Calculated properties

Ru2Ca3O7 (Cmc2_1, No. 36) by r²SCAN → energy of formation -2.3 eV per atom
Mg2BaN2 (P-3m1, No. 164) by r²SCAN+rVV10 → energy of formation -0.8 eV per atom
Co5NbTi4 (P4/mmm, No. 123) by GGA-PBEsol → energy of formation -0.4 eV per atom
MnCdTe2 (R3m, No. 160) by r²SCAN+rVV10 → energy of formation -0.5 eV per atom
FeSr2N2 (P-1, No. 2) by r²SCAN → energy of formation -0.7 eV per atom
LaMnSi2 (Cmcm) by r²SCAN → energy of formation -0.7 eV per atom
Ba3In2O6 (I4/mmm) by r²SCAN → energy of formation -2.4 eV per atom
Li2Mg3Cl8 (C2/m) by r²SCAN → energy of formation -2.1 eV per atom
CrSc3C4 (Immm, No. 71) by r²SCAN → energy of formation -0.6 eV per atom
Rh2Ni3La (P6/mmm, No. 191) by r²SCAN → energy of formation -0.3 eV per atom
AlInLi2Te4 (I-4, No. 82) by r²SCAN+rVV10 → energy of formation -0.8 eV per atom
Al3Fe2Mn (Pmmm, No. 47) by r²SCAN → energy of formation -0.2 eV per atom